{"compound": "trigonal ZrV₃In₂C₂", "space_group": "P3m1", "method": "r2SCAN meta-GGA", "formation energy [eV atom⁻¹]": -0.51}